Calculated properties

formula & symmetry & case & theory & remark & result \\
\hline
CoCu3Al & I4mm & (110) surface, 7.5 Å film & HISS & - & electronic density of states near the Fermi level (within about 0.2 eV) 0.257 states/eV per atom; spin polarization ratio near the Fermi energy 2.52 % \\
orthorhombic ordered In0.875Al0.125P & Fmm2 & point defect V_In⁰ (site 3 of 3), 32-site supercell, all Δμ = 0 relative to the elemental phases & r²SCAN+D4 & doubtful & energy of formation 4.81 eV \\
Zn5S2SeTe2 & Cm & - & r²SCAN & doubtful & hole eff. mass (directional harmonic avg.) 0.304 m_e \\
tetragonal RhPtNiAl3 & P4mm & point defect Pb_Al (next to 5 Al, 4 Ni and 4 Pt), substitution level 1/12 & PBEsol & - & electronic density of states near the Fermi level (within about 0.4 eV) 0.384 states/eV per atom \\
rhombohedral BaAuGa2 & R-3m & - & PET-OMat-S (machine-learned potential) & - & ΔE_f -0.50 eV/atom \\
rhombohedral Bi2Se2Te & R3m & two-dimensional structure, 2 monolayers & r²SCAN+D3(BJ) & doubtful & ionization potential (IP) 5.11 eV \\
trigonal Hf3S5Te & P3m1 & point defect Se_Te, substitution level 1/4 & r²SCAN+D3(BJ) & doubtful & electronic density of states near the Fermi level (within about 0.4 eV) 0.150 states/eV per atom \\
trigonal CsInBiH & P3m1 & - & r²SCAN & - & average volume per atom 33.7 Å³ per atom \\
rhombohedral ordered Hg0.4Zn0.6Se0.8Te0.2 & R3m & point defect Zn_Te⁰, 40-site supercell, all Δμ = 0 relative to the elemental phases & r²SCAN & - & energy of formation 3.47 eV \\
monoclinic ordered HgAl1.5Ga0.5Se2 & Cm & - & PET-MAD-S 1.6 (machine-learned potential) & - & v_t (polycrystal) 1.408 km s⁻¹; Debye characteristic temperature from elastic data 153.9 K \\
triclinic BaBi2F12 & P-1 & two-dimensional structure, 1-layer-thick film & SevenNet-l3i5+D3(BJ) (machine-learned potential) & - & cleavage energy E_cl 0.13 J/m2 \\
tetragonal UCo2Ge2 & I4/mmm & point defect Cu_Co, substitution level 1/10 & PBEsol & - & average distance from the impurity site to the 4 nearest atoms 2.333 Å \\